DFT results

InGaZnO4 quenched into the amorphous state at 270 K ps⁻¹, O atom (bonded to 2 In and 2 Zn; 3.23 Å from the defect) at an O vacancy holding two H (charge +2; as one H on metal and a hydroxyl; the missing O was bonded to 2 Ga and 1 Zn; nearest metals Ga at 1.8 Å, Zn at 1.9 Å, Ga at 2.4 Å, In at 2.8 Å and Zn at 3.6 Å) by HSE06 on r2SCAN geometries (remark: such values missed their lab check; a learned potential made the glass; includes a lasting rearrangement of the glass) => quadrupole coupling C_Q of ¹⁷O -2.60 MHz
the aqueous cleavage of the Si-Ge bond of SiH2F-GeH3 (a cluster model of SiGe) by water, 3 further explicit waters, in pure water, associative path by LC-ωPBE-D3(BJ)/SMD//B3LYP-D4 (remark: this method missed its lab check) => Gibbs energy of the reactant complex relative to the separated reactants (25 °C) 20.8 kJ/mol, Gibbs energy of the first intermediate relative to the separated reactants (adduct, 25 °C) 63.6 kJ/mol, Gibbs energy of the second transition state relative to the separated reactants (Si-Ge breaks, 25 °C) 88.2 kJ/mol, Gibbs energy of the second intermediate relative to the separated reactants (with the bond broken and a new group on the center, 25 °C) 74.6 kJ/mol, Gibbs energy of the third transition state relative to the separated reactants (2 H transfers, 25 °C) 70.4 kJ/mol, Gibbs energy of the product complex relative to the separated reactants (25 °C) -72.8 kJ/mol
an O vacancy near the interface of amorphous HfO2 on amorphous InGa3Zn2O8, 0.7 Å into the amorphous InGa3Zn2O8 from interface 1, at a site bonded to 1 Ga + 1 Hf + 1 Zn, Fermi level at the VBM of amorphous InGa3Zn2O8, against O2 molecules by HISS (remark: one site in one model; includes a wider rearrangement of the stack; not converged with the cell's size; not checked against measurements) => formation energy (charge +1) 0.63 eV
a free-standing (101) film of 6 cation layers cut from polar orthorhombic (Pmn21) HfO2, indexed on a 3.4 × 5.1 × 3.8 Å cell, with 1 × (F⁻ added on the positive face and O replaced by F on the negative face) per 26 Å² cell by r2SCAN+rVV10 (remark: not checked against measurements; includes the effect of the field from its faces' net charge; it may have no barrier to the lower form; rough, as the bare film leaves this phase; only metastable) => energy change from the bare film (per pair of charges put on the faces, taking up HF and giving off H2O, negative if favorable) -0.597 eV
HfF4(100), reaction Hf(OCH3)3* + F* + Si(CH3)3(OCH3)(g) → Hf(OCH3)4* + SiF(CH3)3(g) at a top Hf atom (originally bonded to 6 F), lateral cell area of 1.52 nm² by r2SCAN+rVV10 (remark: not checked against measurements; a state may be metastable) => reaction energy of the ligand's uptake 0.05 eV
bare Ru(0001), ordered monolayer of the thiol C12H26S (R-SH → RS* + ½ H2, R = dodecyl), 4.54 molecules per nm², 2 per cell by BEEF-vdW on rev-vdW-DF2 geometries (remark: this kind of calculation missed its lab check; such changes were mostly too negative) => change in work function on coating -1.83 eV
solid In(iPr-amd)2Cl, molecular crystal, space group C2/c, 2 formula units per primitive cell by r2SCAN+rVV10//rev-vdW-DF2 (remark: the same calculation in rev-vdW-DF2 missed its lab check on differences between like compounds) => static sublimation energy (no vibrations) 149.4 kJ/mol, sublimation enthalpy at 298 K 145.9 kJ/mol
β-Si3N4(0001) with 6.0 OH and 6.0 NH per nm², reaction O-H* + butanal → O-(butanal·H)*, 1.50 nm² cell by r2SCAN+rVV10 (remark: the slab has a lower form) => length of the new H-O bond in the product 0.97 Å, length of the new C-O bond in the product 1.43 Å
bare NiAl(110), surface Al atom (bonded to 8 Ni and 5 Al, and to N of the adsorbate; 2.0 Å below the adsorbate-free surface's top heavy atom) beside reacted NF3 (split into N (on Al and Ni) and 3 × F (on Al)), coverage 1.08 per nm² by PBEsol ΔSCF on r2SCAN+rVV10 geometries (remark: its lab check passed, but had no case like this; other products may be lower) => core-level Al 2p3/2 binding-energy shift (relative to the substrate's own line) 0.32 eV
Co at the Cu(111)/TaN(0001) coincidence interface with N-terminated WC-type TaN, solute at an Cu site, 2.9 Å from the interface plane, 0.66 nm² of interface per solute atom, matching 4:3 surface unit cells, rotated 30°, TaN at -0.6% and -0.6% strain by r2SCAN meta-GGA (remark: not checked against measurements; an idealized interface, with no sites tried inside the TaN) => segregation energy from a substitutional site in bulk Cu (negative if bound) 0.01 eV
C (Fd-3m), interstitial P by HSE06 hybrid DFT (remark: a lower state may be missing; this method missed its lab check on levels) => zero phonon line (electron capture at charge +1) 3.72 eV, relaxation energy (electron capture at charge +1) 0.16 eV, mean phonon energy (electron capture at charge +1) 135 meV, lower bound on the Huang Rhys factor (electron capture at charge +1) 1.2, classical barrier to nonradiative capture (electron capture at charge +1) 20.12 eV, emission peak if radiative (electron capture at charge +1) 3.56 eV
solid LaF3 (P-3c1), etch reaction LaF3(s) + H2O(g) → LaF2(OH)(g) + HF(g) by rev-vdW-DF2//r2SCAN+rVV10 (remark: only r2SCAN+rVV10 has a lab check's verdict) => overall reaction energy per atom removed 4.61 eV